First-principles data

## Pb2Rb2O3 in I2_13, cubic
G0W0 with spin-orbit coupling results
calculated E_gap: 2.56 eV

## AlIr2Y2 in Immm, orthorhombic
LDA results
V/N: 19.2 Å³/atom

## TbNaO2 in I4_1/amd, tetragonal
r2SCAN results
heat of formation: -3.06 eV/atom

## IrHf2 in Pnma, orthorhombic, (001) facet
r2SCAN results
WF: 3.54 eV

## IrErP in Pnma, orthorhombic
r2SCAN results
V/N: 16.6 Å³/atom

## Y5Mo2O12 in C2, (001) surface
r2SCAN+U+rVV10 results
remark: may be polar
surface formation energy: 1.66 J m-2

## Fe3Co3Si2 in Pmmm
r2SCAN results
G: 120 GPa
Young's modulus E: 306 GPa

## LaPtSn in P-62m
r2SCAN results
crystallographic density D_x: 10.48 g/cm³
decomposition energy ΔE_d (compound minus competing phases): -69 meV/atom
E_coh: 5.43 eV/atom
density of states at the Fermi energy: 0.27 per eV per atom

## Au3Zr in Pmmn, orthorhombic, (021) facet
PBEsol results
surface formation energy: 1.30 J m-2

## Cs3Ca2Cl7 in I4/mmm
r2SCAN+rVV10 results
G: 11 GPa
Young's modulus E: 28 GPa

## Pt2SeS in P-4m2, tetragonal
r2SCAN results
G: 30 GPa
Young's modulus E: 82 GPa

## perovskite lanthanum scandate, start: HSE06
G0W0 from HSE06 (with r2SCAN's spin-orbit coupling added) results
excess of the smallest direct quasiparticle bandgap over the fundamental one in one-shot GW from HSE06, with spin–orbit interaction: 0.00 eV

## inverse spinel Mg2SnO4 in Imma
r2SCAN results
G: 75 GPa
Young's modulus E: 192 GPa

## GaCa3As3 in Pnma, orthorhombic
r2SCAN results
V/N: 24.6 Å³/atom

## cadmium phosphorus triselenide in R-3, rhombohedral
DD-r2SCANH with spin-orbit coupling results
calculated E_gap: 2.45 eV
expt.: band gap 2.28 eV (rhombohedral)

## HfGe in Immm, orthorhombic, (110) facet
r2SCAN results
WF: 4.81 eV